We ran PET-OMAD-S (machine-learned potential) on Mg3Pt2Au (P4/mmm) and found that its elastic stiffness c44 is 70.77 GPa, its VRH Poisson's ratio is 0.312, its polycrystalline longitudinal elastic wave velocity v_l is 3.902 km/s, its S-wave velocity of the polycrystalline material is 2.038 km/s and its θ_D^el is 269.8 K. We ran PBEsol on ordered HgS0.5Se0.25Te0.25 (R3m) and found that its elastic stiffness c44 is 12.05 GPa, its VRH Poisson's ratio is 0.374, its polycrystalline longitudinal elastic wave velocity v_l is 2.988 km/s, its S-wave velocity of the polycrystalline material is 1.341 km/s and its θ_D^el is 147.6 K. We ran PET-OMAD-S (machine-learned potential) on TaNbMoP3 (R3) and found that its elastic stiffness c44 is 183.0 GPa, its VRH Poisson's ratio is 0.264, its polycrystalline longitudinal elastic wave velocity v_l is 6.318 km/s, its S-wave velocity of the polycrystalline material is 3.577 km/s and its θ_D^el is 480.0 K. When Ta2Nb2VN5 (P-6m2) is calculated with PET-OMat-S (machine-learned potential), the elastic stiffness c44 is 179.7 GPa, the VRH Poisson's ratio is 0.232, the polycrystalline longitudinal elastic wave velocity v_l is 7.600 km/s, the S-wave velocity of the polycrystalline material is 4.490 km/s and the θ_D^el is 674.5 K.